Computed values

Compound & Symmetry & Theory & Result \\
\hline
NbSeCl & #160 & r²SCAN+D4 & E$_f$ -1.30 eV atom⁻¹ \\
CaNbO$_3$(OH) & #4 & r2SCAN meta-GGA & E$_f$ -2.71 eV atom⁻¹ \\
Na$_2$LiAgTe$_2$ (sodium lithium silver telluride) & #72 & r²SCAN+rVV10 & ρ 4.00 g/cm^3; energy relative to the most stable decomposition products 88 meV atom⁻¹; cohesive energy of the solid 2.82 eV atom⁻¹ \\
half-Heusler TaIrGe & - & HSE06 hybrid DFT & calculated min. direct gap 2.48 eV \\